Simulation summary

Li2Sn2Te3 in R-3m, start: r²SCAN / GW (G0W0 from r2SCAN) / calculated E_gap: 1.18 eV
SrGa2SiS6 in P1 / r2SCAN+rVV10 / magnetic moment: 0.00 μ_B/atom
RbCdF3 in I4/mcm / r2SCAN, of the electrons alone, at long wavelengths / index of refraction: 1.520 / Δn: 0.003
Ca2SBr2 in P-3m1 / r2SCAN+rVV10 / mean atomic volume: 28.1 Å^3/atom
Li2In3 in R-3m / r2SCAN, from the optical spectrum / free-carrier plasma frequency ωp: 5.32 eV
lithium uranium chloride Li2UCl6 in P-31m / DFT-r2SCAN / volumetric mass density: 3.62 g/cm³ / formation energy with respect to competing phases: 12 meV/atom / crystal binding energy relative to isolated atoms: 3.93 eV atom⁻¹
rubidium nickel fluoride Rb2NiF6 in Fm-3m / r2SCAN+rVV10 with independent particles and r2SCAN+rVV10's gap / ε∞ (IPA): 2.90 / polarization anisotropy of the absorption onset: 0.00 eV
copper tungsten oxide CuW3O9 in P4/mmm / DFT-r2SCAN (remark: the magnetic order is undecided) / largest local moment: 0.14 Bohr magnetons / μ0M: 0.03 T / unsigned degree of spin polarisation at EF: 9 % / energetic preference for ferromagnetism over the lowest-lying alternative ordering: 1 meV per magnetic atom